{"compound": "amorphous ternary oxide containing indium and zinc in a mole ratio of 2 to 1", "system": "H atom (neighbours In at 1.81 Å (which has 4 O), In at 2.15 Å (5 O); nearest O at 2.58 and 2.64 Å) at an O vacancy holding one H (charge +1; as H on metal; the missing O was bonded to 3 In; nearest metals In at 2.0 Å, In at 2.3 Å, In at 2.4 Å, In at 3.1 Å and In at 3.2 Å)", "method": "r2SCAN meta-GGA", "remark": "such values missed their lab check, which had only other elements; a learned potential made the glass; the structure isn't a minimum in HSE06", "²H NMR quadrupolar coupling parameter C_Q [MHz]": 0.041, "EFG tensor asymmetry": 0.62}
{"compound": "amorphous In-Ga-Zn oxide (In:Ga:Zn = 1:4:1)", "system": "H atom (neighbours Ga at 1.53 Å (which has 3 O); nearest O at 2.55 and 2.58 Å) at an O vacancy holding one H (charge -1; as H on metal; the missing O was bonded to 3 Ga; nearest metals Ga at 1.6 Å, Ga at 1.7 Å, Ga at 2.1 Å, Ga at 3.4 Å and Ga at 3.5 Å)", "method": "LAK on r²SCAN geometries", "remark": "such values missed their lab check, which had only other elements; a learned potential made the glass; metals trap two of the electrons, and in HSE06 such forms are almost never as stable as charge +1", "²H NMR quadrupolar coupling parameter C_Q [MHz]": 0.085, "EFG tensor asymmetry": 0.05}
{"compound": "amorphous mixed oxide of indium, gallium and zinc in the atomic proportions 4:1:1", "system": "H atom (of a hydroxyl; nearest O at 0.967 and 2.47 Å; its O has In at 2.20 Å (which has 6 O), In at 2.21 Å (6 O), In at 2.38 Å (5 O)) at interstitial H (charge +1; as a hydroxyl; nearest metals In at 2.6 Å, In at 2.7 Å, In at 2.7 Å, In at 3.0 Å and In at 3.1 Å)", "method": "LAK on r²SCAN geometries", "remark": "such values missed their lab check, which had only other elements; a learned potential made the glass", "²H NMR quadrupolar coupling parameter C_Q [MHz]": 0.300, "EFG tensor asymmetry": 0.03}
{"compound": "amorphous mixed oxide of indium, gallium and zinc in the atomic proportions 1:2:1", "system": "H atom (neighbours Ga at 1.59 Å (which has 4 O); nearest O at 2.64 and 2.69 Å) at an O vacancy holding one H (charge +1; as H on metal; the missing O was bonded to 1 In and 2 Ga; nearest metals Ga at 1.8 Å, In at 2.3 Å, Zn at 2.8 Å, Zn at 2.8 Å and Zn at 3.1 Å)", "method": "r2SCAN meta-GGA", "remark": "such values missed their lab check, which had only other elements; a learned potential made the glass", "²H NMR quadrupolar coupling parameter C_Q [MHz]": 0.067, "EFG tensor asymmetry": 0.15}
{"compound": "amorphous ternary oxide containing indium and zinc in a mole ratio of 1 to 1", "system": "H atom (neighbours In at 1.95 Å (which has 5 O), In at 1.95 Å (5 O); nearest O at 2.66 and 2.67 Å) at an O vacancy holding two H (charge 0; as two H on metals; the missing O was bonded to 3 In; nearest metals In at 1.9 Å, In at 2.3 Å, In at 2.4 Å, Zn at 3.2 Å and Zn at 3.3 Å)", "method": "HSE06 on r²SCAN geometries", "remark": "such values missed their lab check, which had only other elements; a learned potential made the glass; includes a lasting rearrangement of the glass", "²H NMR quadrupolar coupling parameter C_Q [MHz]": 0.061, "EFG tensor asymmetry": 0.05}
{"compound": "amorphous Ga-Zn oxide (Ga:Zn = 1:1)", "system": "H atom (of a hydroxyl; nearest O at 0.996 and 1.58 Å; its O has Zn at 2.00 Å (which has 5 O), Zn at 2.03 Å (4 O), Zn at 2.04 Å (3 O)) at interstitial H (charge -1; as a hydroxyl; nearest metals Zn at 2.2 Å, Ga at 2.5 Å, Zn at 2.5 Å, Zn at 2.7 Å and Ga at 3.0 Å)", "method": "r2SCAN meta-GGA", "remark": "such values missed their lab check, which had only other elements; a learned potential made the glass; metals trap two of the electrons", "²H NMR quadrupolar coupling parameter C_Q [MHz]": 0.202, "EFG tensor asymmetry": 0.10}
{"compound": "amorphous mixed oxide of indium, gallium and zinc in the atomic proportions 1:3:6", "system": "H atom (of a hydroxyl; nearest O at 0.976 and 1.76 Å; its O has Zn at 1.95 Å (which has 3 O), Zn at 2.00 Å (4 O), Zn at 2.22 Å (5 O)) at interstitial H (charge -1; as a hydroxyl; nearest metals Zn at 2.4 Å, Ga at 2.4 Å, Zn at 2.5 Å, Zn at 2.6 Å and Ga at 2.6 Å)", "method": "r2SCAN meta-GGA", "remark": "such values missed their lab check, which had only other elements; a learned potential made the glass; metals trap two of the electrons, and in HSE06 such forms are almost never as stable as charge +1; includes a lasting rearrangement of the glass", "²H NMR quadrupolar coupling parameter C_Q [MHz]": 0.251, "EFG tensor asymmetry": 0.02}
{"compound": "amorphous In-Ga-Zn oxide (In:Ga:Zn = 3:2:1)", "system": "H atom (neighbours Ga at 1.53 Å (which has 3 O); nearest O at 2.54 and 2.67 Å) at an O vacancy with two H 2.1 and 4.1 Å away (charge +2; as one H on metal and a hydroxyl; the missing O was bonded to 1 In and 2 Ga; the metals nearest to the vacant site are Ga at 2.4 Å, In at 2.5 Å, Ga at 2.6 Å, In at 3.2 Å and In at 3.3 Å)", "method": "LAK on r²SCAN geometries", "remark": "such values missed their lab check, which had only other elements; a learned potential made the glass", "²H NMR quadrupolar coupling parameter C_Q [MHz]": 0.094, "EFG tensor asymmetry": 0.02}
{"compound": "amorphous ternary oxide containing gallium and zinc in a mole ratio of 1 to 2", "system": "H atom (neighbours Ga at 1.56 Å (which has 3 O); nearest O at 2.47 and 2.56 Å) at an O vacancy with one H 3.8 Å away (charge -1; as H on metal; the missing O was bonded to 2 Ga and 1 Zn; the metals nearest to the vacant site are Zn at 1.7 Å, Ga at 1.8 Å, Zn at 2.1 Å, Zn at 2.4 Å and Zn at 2.8 Å)", "method": "r2SCAN meta-GGA", "remark": "such values missed their lab check, which had only other elements; a learned potential made the glass; metals trap two of the electrons, and in HSE06 such forms are almost never as stable as charge +1", "²H NMR quadrupolar coupling parameter C_Q [MHz]": 0.079, "EFG tensor asymmetry": 0.06}